{"formula": "monoclinic InVO4", "sg": "C2/m", "xc": "GGA-PBEsol", "computed widest gap near the Fermi level [eV]": 2.897, "computed gap between filled and empty levels [eV]": 2.897}
{"formula": "ordered WGe0.5Si1.5", "sg": "#11", "case": "neutral tungsten vacancy (V_W) (next to 2 Ge and 8 Si), 24 atoms per supercell", "xc": "GGA-PBEsol", "density of states within about 0.4 eV of the Fermi level [states/eV per atom]": 0.152}
{"formula": "ordered Sn0.5Ge0.5O2", "sg": "#12", "case": "(001) face, 14.8 Å thick film", "xc": "r²SCAN", "electron affinity [eV]": 5.63}
{"formula": "KIn2ClBr2", "sg": "#139", "xc": "HLE16", "mean electronic relative permittivity": 3.601, "long-wavelength refractive index (mean over directions)": 1.898}
{"formula": "ordered LiHf0.75Ti0.25RhPb", "sg": "#215", "xc": "LAK", "hole mass (harmonic mean over directions) [m_e]": 0.542, "median energy of the optical transitions [eV]": 2.980, "energy of mixing from LiHfRhPb and LiTiRhPb in the F-43m structure [meV/atom]": 1.116}
{"formula": "AgSnSi2Te4", "sg": "#10", "xc": "SevenNet-l3i5 (machine-learned potential)", "volume [Å³/atom]": 26.7}
{"formula": "MgZnO2", "sg": "P4/nmm", "case": "(100) surface, 4.5 Å film", "xc": "HSE06", "mean distance to the nearest neighbour [Å]": 2.063, "distance between the film's outermost nuclei [Å]": 2.930, "shortest distance between two atoms [Å]": 2.028}
{"formula": "Fe6AlSi", "sg": "#123", "case": "substitutional gallium on the silicon site (Ga_Si), sublattice concentration 1/4", "xc": "GGA-PBEsol", "density of states within about 0.4 eV of the Fermi level [states/eV per atom]": 0.724, "spin polarisation near the Fermi level [%]": -31.93, "net spin moment of the cell [μB]": 53.09, "largest spin moment on one atom [μB]": 2.324}
{"formula": "ZrRu2Si2", "sg": "I4/mmm", "xc": "vdW-DF-cx", "remark": "doubtful: it includes the strain energy of another functional's geometry", "formation energy [eV/atom]": -0.77}
{"formula": "Ti5NbIr6", "sg": "#71", "case": "neutral titanium vacancy (V_Ti) (next to 8 Ir, 2 Nb and 2 Ti), 24 atoms per supercell", "xc": "r²SCAN", "density of states within about 0.4 eV of the Fermi level [states/eV per atom]": 0.621}
{"formula": "CsAlTe2", "sg": "#15", "case": "substitutional phosphorus on the tellurium site (P_Te), sublattice concentration 1/24", "xc": "HSE06", "substitution energy [eV]": 1.77}
{"formula": "BiF2Cl", "case": "thin film exposing the (001) face, ~14 Å thick, indexed on the ordered crystal's axes, outermost F replaced by H", "xc": "GGA-PBEsol", "height between the outermost atoms [Å]": 12.92, "distance from a replaced site to the nearest atom of the rest of the film [Å]": 2.213}
{"formula": "Ti2Co3Al", "sg": "#123", "case": "neutral aluminum vacancy (V_Al), 24-atom supercell, elemental reference states", "xc": "GGA-PBEsol", "formation energy [eV]": 2.97}
{"formula": "SrAg2GaS4", "sg": "#121", "case": "(100) face, 10.1 Å thick film", "xc": "HISS", "computed band gap [eV]": 0.00}
{"formula": "CoAgAl2", "sg": "I-4m2", "case": "Ni substituting for Co, 1 in 9", "xc": "GGA-PBEsol", "density of states within about 0.4 eV of the Fermi level [states/eV per atom]": 0.428}
{"formula": "monoclinic Pb2CoTeO6", "sg": "#12", "case": "neutral lead vacancy (V_Pb), 30-atom supercell, elemental reference states", "xc": "HSE06", "formation energy [eV]": 4.29}
{"formula": "Zn3Al", "sg": "P4/mmm", "case": "(110) surface, 5.9 Å film", "xc": "mBEEF", "work function [eV]": 4.58}
{"formula": "Ta2NbRu3", "sg": "#123", "case": "substitutional manganese on the niobium site (Mn_Nb), sublattice concentration 1/4", "xc": "GGA-PBEsol", "density of states within about 0.4 eV of the Fermi level [states/eV per atom]": 0.903, "spin polarisation near the Fermi level [%]": -3.48, "net spin moment of the cell [μB]": 4.386, "largest spin moment on one atom [μB]": 3.582}
{"formula": "Ti3Pt2NiGe3", "sg": "#156", "xc": "GGA-PBEsol", "formation energy [eV/atom]": -0.83}
{"formula": "BaCaAg2SeTeF2", "sg": "#44", "xc": "HSE06", "volume [Å³/atom]": 22.1}
{"formula": "Ta2NbMoCo8", "sg": "#156", "case": "neutral cobalt vacancy (V_Co) (site 1 of 4), 36 atoms per supercell", "xc": "GGA-PBEsol", "density of states within about 0.4 eV of the Fermi level [states/eV per atom]": 1.456, "spin polarisation near the Fermi level [%]": -4.11, "net spin moment of the cell [μB]": 6.838, "largest spin moment on one atom [μB]": 0.827}
{"formula": "ordered Si0.5Sn0.5", "sg": "#1", "case": "substitutional arsenic on the tin site (As_Sn) (next to 2 Si and 2 Sn), sublattice concentration 1/16", "xc": "r²SCAN", "density of states within about 0.4 eV of the Fermi level [states/eV per atom]": 0.193}
{"formula": "ordered In0.375Ga0.625N", "sg": "#6", "case": "neutral native nitrogen interstitial (N_i), 32 atoms per supercell", "xc": "LDA", "net spin moment of the cell [μB]": 0.999, "largest spin moment on one atom [μB]": 0.408}
{"formula": "Ba2SrAu6", "sg": "#162", "case": "neutral oxygen interstitial (O_i), 27 atoms per supercell", "xc": "GGA-PBEsol", "remark": "doubtful: the average over energy may be far from the value at the Fermi level itself, and can even change the other way", "density of states within about 0.4 eV of the Fermi level [states/eV per atom]": 0.292}